* melt-quenched amorphous La0.53Hf0.23Zr0.17Si0.07O1.735: r2SCAN+rVV10 (remark: a learned potential made the glass) specific heat capacity in the harmonic approximation at 500 K 0.388 J/g·K, specific heat capacity in the harmonic approximation at 600 K 0.399 J/g·K
* melt-quenched amorphous Al0.76Hf0.24O1.62: r2SCAN+rVV10 (remark: a learned potential made the glass) specific heat capacity in the harmonic approximation at 100 K 0.158 J/g·K, specific heat capacity in the harmonic approximation at 150 K 0.264 J/g·K, specific heat capacity in the harmonic approximation at 200 K 0.358 J/g·K, specific heat capacity in the harmonic approximation at 250 K 0.434 J/g·K, specific heat capacity in the harmonic approximation at room temperature 0.493 J/g·K, specific heat capacity in the harmonic approximation at 400 K 0.573 J/g·K
* melt-quenched amorphous Hf0.48La0.29Al0.23O1.74: r2SCAN+rVV10 (remark: a learned potential made the glass) specific heat capacity in the harmonic approximation at 500 K 0.381 J/g·K, specific heat capacity in the harmonic approximation at 600 K 0.394 J/g·K
* melt-quenched amorphous N-Si-H (35 at.% Si and 25 at.% H, balance N, 2.062 g/cc): r2SCAN+rVV10 (remark: a learned potential made the glass) specific heat capacity in the harmonic approximation at 100 K 0.216 J/g·K, specific heat capacity in the harmonic approximation at 150 K 0.378 J/g·K, specific heat capacity in the harmonic approximation at 200 K 0.532 J/g·K, specific heat capacity in the harmonic approximation at 250 K 0.674 J/g·K, specific heat capacity in the harmonic approximation at room temperature 0.798 J/g·K, specific heat capacity in the harmonic approximation at 400 K 0.990 J/g·K
* melt-quenched amorphous Sn0.39Ga0.37In0.24O1.69: r2SCAN+rVV10 (remark: a learned potential made the glass) specific heat capacity in the harmonic approximation at 100 K 0.170 J/g·K, specific heat capacity in the harmonic approximation at 150 K 0.253 J/g·K, specific heat capacity in the harmonic approximation at 200 K 0.317 J/g·K, specific heat capacity in the harmonic approximation at 250 K 0.366 J/g·K, specific heat capacity in the harmonic approximation at room temperature 0.402 J/g·K, specific heat capacity in the harmonic approximation at 400 K 0.447 J/g·K
* melt-quenched amorphous Ta0.43Zr0.35La0.22O2.105: r2SCAN+rVV10 (remark: a learned potential made the glass) specific heat capacity in the harmonic approximation at 100 K 0.147 J/g·K, specific heat capacity in the harmonic approximation at 150 K 0.217 J/g·K, specific heat capacity in the harmonic approximation at 200 K 0.271 J/g·K, specific heat capacity in the harmonic approximation at 250 K 0.310 J/g·K, specific heat capacity in the harmonic approximation at room temperature 0.339 J/g·K, specific heat capacity in the harmonic approximation at 400 K 0.377 J/g·K
* amorphous Sb39Ge8Te53: r2SCAN+rVV10 (remark: a learned potential made the glass) specific heat capacity in the harmonic approximation at 500 K 0.205 J/g·K, specific heat capacity in the harmonic approximation at 600 K 0.205 J/g·K
* amorphous Si95H5 at 2.312 g/cm³: r2SCAN+rVV10 (remark: a learned potential made the glass) specific heat capacity in the harmonic approximation at 500 K 0.844 J/g·K, specific heat capacity in the harmonic approximation at 600 K 0.867 J/g·K